With rev-vdW-DF2//r2SCAN+rVV10, we obtain for the etch step (*O)SiF3 + CF3(g) → *O• + SiF3(CF3)(g) (CF3• breaking the last Si-O back bond, from the Si side; once the site has reacted with 2 HF) on amorphous SiO2 with 4.1 F per nm² (at a site where one Si atom starts bonded to F at 1.56, F at 1.57, F at 1.57, O at 1.60 Å, 1.45 nm² cell) (remark: not checked against measurements; one patch of a glass that a learned potential made; one site of one small amorphous model; other bonds change too; the surface is metastable, as it has a lower form) a reaction energy (from the separated reactants to the separated products) of 2.66 eV, a reaction energy (from the separated reactants to the adsorbed products, before desorption) of 2.30 eV and a desorption energy of the gaseous product of 0.36 eV.

With RPBE//rev-vdW-DF2, we obtain for N₂O(ads) → NO(ads) + N(ads) on Rh(111) at a CO precoverage of 9.9 nm⁻² (surface cell area 1.01 nm²) (remark: not checked against measurements) a reaction energy (each species adsorbed separately) of -0.29 eV.

With RPBE//rev-vdW-DF2, we obtain for the dissociation step *(CH₃)₃CNH → *CH₃C(CH₃)NH + *CH₃ on the (100) facet of HfN terminated by both Hf and N (remark: not checked against measurements) a reaction energy (each species adsorbed separately) of 0.03 eV.

With r2SCAN on r2SCAN+rVV10 geometries, we obtain for the reaction P-O + CH3OH → P-OCH3 + H-O of one molecule with one P-O bond in borophosphosilicate glass with three B and two P to 14 Si (modelled as Si28B6P4O75) (at one 1.57 Å bond picked as typical, with the attacked P bonded to 4 O, and the leaving O to 1 P and 1 Si at an angle of 163° to the bond) (remark: the same calculation in r2SCAN+rVV10 missed its lab check on reaction energies; the glass is a bond-switching model) a reaction energy (from the free gas and the empty glass, negative if favourable) of 0.40 eV.

With r2SCAN on r2SCAN+rVV10 geometries, we obtain for the reaction Al-N + NH3 → Al-NH2 + H-N of one molecule with one Al-N bond in glassy Al₃O₃N (averaged over 3 representative bonds) (remark: the same calculation in r2SCAN+rVV10 missed its lab check on reaction energies; a learned potential made the glass; the search is unsure in glasses with a metal; at some sites the attacked bond doesn't fully break; at some sites it includes a lasting rearrangement of the glass) a reaction energy (from the free gas and the empty glass, negative if favourable) of 2.09 eV.

Calculations on the reaction Si-H + HBr → Si-Br + H2 of one molecule with one Si-H bond in amorphous SiCN:H dielectric whose H atomic fraction is 21% (represented by Si₄₆N₃₂C₂₆H₂₈) (for one representative 1.5 Å bond, attacked Si with Si–H 1.50 Å and Si–C 1.78, 1.82 and 1.97 Å, leaving H bonded to 1 Si) with PBE0-D3(BJ) on r2SCAN+rVV10 geometries (remark: the same calculation in r2SCAN+rVV10 missed its lab check on reaction energies; the glass is a bond-switching model; this glass's gap and easiest reactions may be those of defects) yield a reaction energy (from the free gas and the empty glass, with the by-product removed to the gas, negative if favourable) of -1.03 eV.

Calculations on AlClF* dissociation to AlF* + Cl* on the RuAl(110) surface exposing both Al and Ru with RPBE//rev-vdW-DF2 (remark: this method puts whole depositions too far uphill) yield a reaction energy (each species adsorbed separately) of -0.02 eV.

Calculations on CH₂CH(ads) → CH₂(ads) + CH(ads) on η2-phase CuAl(001), Al/Cu-terminated, Miller indices referred to axes b < c < a with optB88-vdW//rev-vdW-DF2 (remark: not checked against measurements) yield a reaction energy (each species adsorbed separately) of 0.02 eV.